Simulation summary

[DFT (r2SCAN)] Ta4Zn [P21/m]: volumetric mass density = 15.14 g/cm^3, E_compound − E_competing phases = 94 meV atom⁻¹, crystal binding energy relative to isolated atoms = 6.63 eV atom⁻¹, DOS(EF) = 0.92 per eV per atom
[DFT (r2SCAN)] Al3BC [R3m, No. 160]: bulk modulus K = 149 GPa
[DFT (r2SCAN)] NbCoAl [Cmcm, No. 63]: maximum magnetic moment on an individual atom = 1.56 μB, μ0M = 0.49 T, magnitude of the spin polarization at the Fermi level = 19 %, energy change from FM to the most stable non-FM ordering = 13 meV per magnetic atom
[hybrid DFT (HSE06)] Ca7PbCu8O16 [P4/mmm, No. 123]: average volume per atom = 12.0 Å^3/atom
[r²SCAN+rVV10] TlPa3O8 [P63/mmc, No. 194]: net magnetization = 0.00 Bohr magnetons per atom
[DFT (r2SCAN)] CaMg7Si8As16 [P1, No. 1]: average volume per atom = 23.9 Å^3/atom
[DFT (r2SCAN)] (201) YNi4Si surface [Cmmm, No. 65], spin polarisation off: WF = 4.21 eV
[RPBE] (001) NiPb surface [P4/nmm, No. 129]: RPBE-calculated hydrogen adsorption energy ΔE_H* = -0.11 eV
[DFT (PBEsol)] Ti4V5 [I4/mmm, No. 139]: volumetric mass density = 5.70 g/cm^3, E_compound − E_competing phases = 164 meV atom⁻¹, DOS(EF) = 1.81 per eV per atom
[r²SCAN+rVV10] lutetium tritelluride (LuTe3) [P21/c, No. 14]: enthalpy of formation = -0.86 eV atom⁻¹
[r²SCAN+rVV10] CsCu2VS4 [Ama2, No. 40]: modulus of rigidity = 10 GPa, Young's modulus of elasticity = 26 GPa
[DFT (r2SCAN)] Ni6IrZn3Ga2 [P1, No. 1]: modulus of rigidity = 70 GPa, Young's modulus of elasticity = 187 GPa